First-principles data

crystal & system & method & remark & result \\
\hline
ZnO with 2.08% cation-site Ge doping compensated by 2.08% cation-site vacancies in the layered-hexagonal (h-BN-type) phase, layers held planar & stress-free, one quasi-random Zn46GeO48 cell & HSE06 on r2SCAN+rVV10 geometries & not checked against measurements & valence band top measured from that of the wurtzite phase, using anion alignment 0.00 eV; ΔE$_c$ relative to wurtzite (anion-aligned) 0.03 eV \\
CHCHCHCHCCC on O-precovered Mo(110) (10.7 O/nm²) & 1.12 nm² cell & rev-vdW-DF2 & the layer rearranges into a higher form than its reference, and a lower one may exist; the layer has a lower arrangement that the search missed & shortest C–Mo bond length between adsorbate and surface 2.01 Å; longest C–C bond in the adsorbed species 1.44 Å \\
amorphous indium zinc oxide with an atomic In:Zn ratio of 5:1 & O atom (bonded to 3 In; 3.79 Å from the defect) at an O vacancy with one H 3.7 Å away (charge -1; as H on metal; the missing O was bonded to 3 In; the metals nearest to the vacant site are In at 1.9 Å, In at 2.0 Å, In at 2.4 Å, In at 2.7 Å and Zn at 4.0 Å) & HSE06 on r2SCAN geometries & such values missed their lab check; a learned potential made the glass; the structure isn't a minimum in HSE06; it may ionize in a larger cell; metals trap two of the electrons, and in HSE06 such forms are almost never as stable as charge +1 & nuclear quadrupole coupling constant C_Q of ¹⁷O 7.63 MHz \\
clean m-HfO$_2$(-111) & N atom (bonded to 2 C and Ta; one of 3 alike) of intact adsorbed Ta(NMe2)5, coverage 0.76 per nm² & PBEsol ΔSCF on r2SCAN+rVV10 geometries & its lab check passed, but had no case like this; partly dissociated, with a bond stretched by over 18% & N 1s core ionization energy (relative to the vacuum level of the surface with no adsorbate, calibrated using one experimental peak) 403.43 eV \\